When a self-supporting film (orientation (110), thickness 1.46 nm) of PtAl$_2$ intermetallic (No. 225) (7-atomic-layer-thick film) is calculated with r²SCAN, the g(E$_F$), electronic density of states per atom at the Fermi level is 0.400 states/(eV atom).

We ran LAK on r2SCAN geometries on an O atom (bonded to 1 In and 2 Ga at 1.83 to 2.20 Å) in a-InGaZnO (In:Ga:Zn = 1:4:1) (defect-free, melt-quenched sample 6) (remark: such values missed their lab check; a learned potential made the glass) and found that its ¹⁷O C_Q is 4.82 MHz.

We ran HSE06 on substitutional As on the O site in baddeleyite (ZrO$_2$) (at the O site with 3 Zr neighbors (average distance 2.09 Å), spin moment 1 μB in the +6 charge state and 0 μB in the +5 charge state, with the +6 charge state in a metastable structure) (remark: it has rearranged away from the named sites; one charge is never the lowest (negative U); an unsure charge correction; the host also self-traps holes; such energies were too low in their lab check) and found that its vertical hole photoionization energy of the defect in charge state +6 is 1.33 eV.

When polar orthorhombic (Pca21) ZrO2 with Ba on 3.12% of the cation sites and Mo on 3.12% of the cation sites (stress-free, one quasi-random Zr30BaMoO64 cell, uniform polarization reversal with oxygen crossing the cation planes, through Pbcm) is calculated with HSE06 on r2SCAN+rVV10 geometries (remark: not checked against measurements), the activation barrier for ferroelectric switching is 146.6 meV per formula unit.

When the reaction Si-H* + NiCp2 → Si-Ni(C5H5)* + CpH (ligand exchange on a hydrogen-ended surface) on H-terminated Si(100)-(2×1) with one H per dimer atom (cell cross-section 1.18 nm² parallel to the surface) is calculated with r2SCAN+rVV10 (remark: not checked against measurements; a spin crossing wasn't calculated; its electronic state is in doubt), the transition-state energy relative to the adsorbed state is 0.78 eV, the apparent activation energy (TS relative to the separated reactants) is 0.29 eV and the reverse reaction barrier measured from an intermediate is 0.41 eV.

When cadmium selenide (CdSe) (No. 216) (under uniaxial tension along [100], all other stress components relaxed) is calculated with r²SCAN (remark: past the first instability in r2SCAN), the transverse strain ε$_⊥$ orthogonal to [010] and the load under an applied tensile strain of 27.5% is -9.1 %, the transverse strain ε$_⊥$ orthogonal to [010] and the load under an applied tensile strain of 30% is -9.6 %, the transverse strain ε$_⊥$ orthogonal to [010] and the load under an applied tensile strain of 32.5% is -10.1 %, the transverse strain ε$_⊥$ orthogonal to [010] and the load under an applied tensile strain of 35% is -10.6 %, the transverse strain ε$_⊥$ orthogonal to [010] and the load under an applied tensile strain of 37.5% is -10.9 % and the transverse strain ε$_⊥$ orthogonal to [010] and the load under an applied tensile strain of 40% is -11.3 %.

When the reaction SiH3CH3* → SiH2CH3* + H* on Si-terminated CoSi2(111) precovered with 2.7 Me-amd per nm² (1.49 nm² cell, Me-amd: N,N'-dimethylacetamidinate) is calculated with rev-vdW-DF2 (remark: this method missed its lab check on clean surfaces' barriers; the layer has a lower arrangement that the search missed; counts from the reactant's rearranged layer; the top may be too high, as its layer is in a higher form than the reactant's; the clean surface's cell may differ in width; it binds differently on the clean surface), the change in transition-state energy from the clean surface, with both energies relative to the gas is 0.31 eV.

We ran r²SCAN on an O atom (bonded to 2 In and 1 Ga; 3.07 Å from the defect) at interstitial H (charge -1; as a hydroxyl; nearest metals In at 2.4 Å, Ga at 2.4 Å, Ga at 2.5 Å, Ga at 2.8 Å and Ga at 3.1 Å) in amorphous In-Ga mixed oxide with a molar In-to-Ga ratio of 1:1 (remark: such values missed their lab check; a learned potential made the glass; it may ionize in a larger cell; metals trap two of the electrons, and in HSE06 such forms are almost never as stable as charge +1; the sign means little, as η is near 1) and found that its ¹⁷O C_Q is 4.38 MHz and its electric field gradient asymmetry parameter is 0.92.